{"formula": "ordered In0.5Ga0.5Se", "case": "two-dimensional crystal", "xc": "PBEsol", "unit-cell parameter a [Å]": 3.863, "unit-cell parameter b [Å]": 6.688, "average nearest-neighbour interatomic distance [Å]": 2.553, "thickness between the outermost atoms [Å]": 5.087, "average distance d_avg from Se to the 3 nearest atoms [Å]": 2.554}
{"formula": "Sn5CdS6", "sg": "Pm, #6", "case": "neutral S-on-Sn antisite (SSn) (site 3 of 5), 24-atom cell", "xc": "r2SCAN+rVV10", "mean outward NN displacement Δr around the defect [Å]": 0.246, "max. displacement of host atoms [Å]": 0.489}
{"formula": "SnHfSe2S2", "case": "two-dimensional crystal", "xc": "PBE", "remark": "doubtful: it includes the strain energy of another functional's geometry", "E_mix (reference: HfSnSe4 and HfSnS4 sheets of the same type) [meV atom⁻¹]": 3.380}
{"formula": "SnMo3S8", "sg": "P-6m2, #187", "case": "neutral Mo monovacancy (VMo) (site 1 of 2), 36-atom cell", "xc": "rev-vdW-DF2", "DOS within ~0.4 eV of EF [states/eV per atom]": 0.166}